DFT results

* ZrHf5N6 in C2/m: PBEsol electronic DOS in a window of about ±0.4 eV centered on the Fermi energy 0.294 states/eV per atom